Simulation summary

monoclinic arsenic triselenide, Cr in an interstitial position by r2SCAN+rVV10 (remark: a lower state may be missing) -> μ_Cr in the PAW sphere at defect charge state q = +2 3.34 μ_B, μ_Cr in the PAW sphere at defect charge state q = -1 2.76 μ_B, μ_Cr in the PAW sphere at defect charge state q = -2 3.03 μ_B, μ_Cr in the PAW sphere at defect charge state q = -3 2.83 μ_B